First-principles data

Formula & Case & Functional & Remark & Mean energy of the second-lowest majority-spin Ti d level in the conduction band (above the valence band edge) [eV] & Bottom of the second-lowest majority-spin Ti d level in the conduction band (above the valence band edge) [eV] & Top of the second-lowest majority-spin Ti d level in the conduction band (above the valence band edge) [eV] & Filling of the second-lowest majority-spin Ti d level in the conduction band [%] & Share on Ti of the second-lowest majority-spin Ti d level in the conduction band [%] \\
\hline
titanium-doped α-Ga2O3 (R-3c), 3.12% Ga-site substitution, 1.3×10²¹ cm⁻³ & neutral dopants repeated periodically, r2SCAN lattice constants of the undoped host, site symmetry 1, SOC neglected & LAK on r2SCAN geometries & not checked against measurements; another form is close in energy, and other methods may prefer it & 7.00 & 6.68 & 7.49 & 0.0 & 43 \\